Simulation summary

crystal & space group & theory & result \\
\hline
MoSi & P4/nmm & derived from r2SCAN, and from the RPA on the lowest face (on RPBE's orbitals, with r2SCAN's relaxation) & shear modulus × atomic spacing / surface energy (RPA) 15.4 \\
Mo4W4V(001) slab & Fmmm, orthorhombic & r²SCAN & H2O adsorption energy (r2SCAN) -0.59 eV; NH3 adsorption energy (r2SCAN) -0.96 eV; r²SCAN relative adsorption energy ΔΔE_ads(H2O − NH3) 0.364 eV \\